First-principles data

r2SCAN meta-GGA predicts that an H atom (neighbours Ga at 1.69 Å (which has 3 O), Zn at 1.76 Å (3 O); nearest O at 2.62 and 2.73 Å) at an O vacancy holding one H (charge 0; as H on metal; the missing O was bonded to 1 In, 1 Ga and 2 Zn; nearest metals Ga at 1.9 Å, Zn at 2.0 Å, Zn at 2.3 Å, In at 2.8 Å and Ga at 3.6 Å) in In-Ga-Zn oxide (amorphous, 1:3:6 metal atomic ratio) (remark: not checked against measurements; a learned potential made the glass; it may ionize in a larger cell; this form is never the stable one in HSE06) has an isotropic part of the ¹H hyperfine tensor of 13.7 MHz, a ¹H HFCC (smallest-magnitude principal component) of 11.3 MHz, a principal hyperfine parameter Aii of ¹H (second largest in magnitude) of 11.5 MHz and a strongest principal hyperfine coupling to the hydrogen-1 nucleus of 18.3 MHz.